compound  symmetry  case  method  remark  result
tetragonal Zr₂VZn  P4/mmm  -  HSE06  -  theoretical energy gap 0.0 eV
rhombohedral NaTaN₂  R-3m  P = 5 GPa  GGA-PBEsol  without LO-TO splitting  ω_max(Γ) 681 1/cm
orthorhombic ThSF₂  Pmmn  -  vdW-DF-cx  -  theoretical minimum direct energy gap 2.586 eV
hexagonal CsAgTe  P-6m2  -  vdW-DF3-opt2  -  formation energy -0.7 eV/atom